compound, space group, system, method, remark, result
AgCr2F7, Pnma, (010) surface, r2SCAN, -, IP 5.60 eV
K2MoSi3O9, P-1, -, r2SCAN+U, the magnetic order is undecided, magnetic moment 0.13 μB/atom
YBiO4, I41/amd, -, HSE06, -, theoretical minimum vertical gap between the valence and conduction bands 2.53 eV; theoretical E_g^SOC 2.55 eV
BaLaHfTaO4N2, Cmc21, -, r2SCAN+rVV10, -, magnetic moment 0.00 μB/atom
CaHf7S12, C2/m, -, r2SCAN, -, magnetic moment 0.00 μB/atom
HfMnAs2, P-3m1, (01-12) surface, r2SCAN, -, work function Φ 4.49 eV
KHf2TiN4, Pm, -, PBEsol, -, V/N 12.4 Å³ per atom
MgAgAs-type TiPtGe, -, -, r2SCAN+rVV10, -, modulus of rigidity (G) 68 GPa; E 181 GPa
Bi2S3, C2/m, (100) surface, r2SCAN+rVV10, -, IP 5.39 eV
ZrOs, Pm-3m, (100) surface, r2SCAN, -, work function Φ 3.39 eV
Mg2RhSb3O10(OH)2, P-1, -, PBEsol, -, incompressibility 79 GPa
TlInF4, Pbcm, -, r2SCAN, -, E_ST (hole) 1.33 eV; hole polaron level above the VBM 2.90 eV
(151) YCo4B2C surface, Cmmm, -, r2SCAN, -, work function Φ 4.16 eV
Cs2MgGeTe4, I-42m, -, HSE06+D3, -, theoretical minimum vertical gap between the valence and conduction bands 1.94 eV; theoretical E_g^SOC 1.22 eV; crystallographic density D_x 5.13 g/cc; energy relative to the most stable decomposition products -5 meV atom⁻¹
BaCu6Al5, I-42d, -, r2SCAN, -, crystallographic density D_x 5.84 g/cc; energy relative to the most stable decomposition products 10 meV atom⁻¹; E_coh 3.89 eV/atom; electronic density of states at the Fermi level N(E_F) 0.24 per eV per atom
ScNbFeAl3, Cm, -, r2SCAN, -, modulus of rigidity (G) 94 GPa; E 226 GPa
Ba2La12PdTe13, R-3, -, r2SCAN+rVV10, -, enthalpy of formation -1.78 eV/atom
PrBr2Cl, P21/m, -, r2SCAN+rVV10, -, conduction-band density of states effective mass 1.23 m_0; density of states effective mass of holes m_dh 3.06 m_0; smallest vertical gap to the next band up among states near the conduction band edge 0.18 eV; electron effective mass in the lightest direction 1.06 m_0; electron effective mass in the heaviest direction 1.98 m_0; abs(E_c↑ − E_c↓) 0.00 eV
Ca2InTaO6, P21/c, (11-2) surface, r2SCAN, -, surface energy γ 1.39 J m⁻²
SrNiO2, Pnma, non-spin-polarized, r2SCAN, -, theoretical band gap 1.43 eV
Ta6Au7C4, R-3m, -, r2SCAN, -, magnetic moment 0.00 μB/atom
SrAg7FeV7F48, Cm, -, r2SCANh, the magnetic order is undecided, largest site-resolved magnetic moment 3.97 Bohr magnetons; saturation magnetization 0.05 T
Zr2Nb2Mn3Fe3Si2, P-6m2, -, r2SCAN, the magnetic order is undecided, largest site-resolved magnetic moment 2.54 Bohr magnetons; saturation magnetization 0.26 T; absolute spin polarisation at the Fermi level 10 %; energy of the lowest non-ferromagnetic order relative to the ferromagnetic state -39 meV per magnetic atom
Ni4GaSb3, Pmm2, -, r2SCAN, -, crystallographic density D_x 8.54 g/cc; energy relative to the most stable decomposition products 33 meV atom⁻¹; E_coh 3.89 eV/atom; electronic density of states at the Fermi level N(E_F) 0.54 per eV per atom